Calculated properties

germanium (100)-(2×1) with a single hydrogen on each dimer atom, after 6.3 H per nm² are replaced by bromine, simulation cell with a 1.28 nm² cross-section parallel to the surface by r2SCAN+rVV10 (remark: this method missed its lab check on level shifts) => E<sub>v</sub> of the slab's upper half relative to E<sub>vac</sub> -6.04 eV, LUMO level of the upper half of the slab relative to vacuum -4.77 eV
hydroxyl-covered MgO(111) with a starting bridging OH coverage of 13.1 nm⁻², after HCl adsorption to 4.4 nm⁻², simulation cell with a 0.92 nm² cross-section parallel to the surface by HSE06//r2SCAN+rVV10 (remark: a rebuilt layer, which a real surface needn't reach) => E<sub>v</sub> of the slab's upper half relative to E<sub>vac</sub> -7.94 eV
TiO<sub>2</sub>-terminated tetragonal SrTiO<sub>3</sub>(001), initially bare, with 2.5 O per nm² each replaced by 2 Br, simulation cell with a 1.21 nm² cross-section parallel to the surface by HSE06//r2SCAN+rVV10 (remark: a rebuilt layer, which a real surface needn't reach) => E<sub>v</sub> of the slab's upper half relative to E<sub>vac</sub> -7.99 eV, LUMO level of the upper half of the slab relative to vacuum -5.04 eV
α-quartz SiO2(10-10) with 7.6 vicinal silanols per nm², after replacing 5.3 OH per nm² by F, simulation cell with a 1.31 nm² cross-section parallel to the surface by HSE06//r2SCAN+rVV10 => E<sub>v</sub> of the slab's upper half relative to E<sub>vac</sub> -9.66 eV, LUMO level of the upper half of the slab relative to vacuum -1.62 eV
H-terminated diamond(100)-(2×1), one H per dimer atom, after adsorption of 2.0 HF per nm², simulation cell with a 1.01 nm² cross-section parallel to the surface by r2SCAN+rVV10 (remark: a rebuilt layer, which a real surface needn't reach; this method missed its lab check on level shifts) => E<sub>v</sub> of the slab's upper half relative to E<sub>vac</sub> -5.15 eV, LUMO level of the upper half of the slab relative to vacuum -0.71 eV
initially bare Si0.5Ge0.5(100), with buckled dimers (p(2×2)), after adsorbing 19.6 O per nm², 1.23 nm² cell by r2SCAN+rVV10 (remark: a rebuilt layer, which a real surface needn't reach; one random arrangement of the alloy; this method missed its lab check on level shifts) => E<sub>v</sub> of the slab's upper half relative to E<sub>vac</sub> -5.06 eV, LUMO level of the upper half of the slab relative to vacuum -4.45 eV
restructured fluorinated hexagonal-La<sub>2</sub>O<sub>3</sub>(0001) slab with F, after exchanging 0.8 O per nm² for 2 F each, simulation cell with a 1.20 nm² cross-section parallel to the surface by r2SCAN+rVV10 => E<sub>v</sub> of the slab's upper half relative to E<sub>vac</sub> -6.33 eV, LUMO level of the upper half of the slab relative to vacuum -1.09 eV
initially clean anatase TiO<sub>2</sub>(001) after adsorption of 1.6 HCl/nm², simulation cell with a 1.28 nm² cross-section parallel to the surface by HSE06//r2SCAN+rVV10 (remark: a rebuilt layer, which a real surface needn't reach; the starting surface has a lower form) => E<sub>v</sub> of the slab's upper half relative to E<sub>vac</sub> -8.74 eV, LUMO level of the upper half of the slab relative to vacuum -5.03 eV